Simulation summary

We ran DFT (r2SCAN) on tetragonal TaRu₂ (space group I4₁/amd) and found that its density of states within about 0.4 eV of the Fermi level is 0.895 states/eV per atom.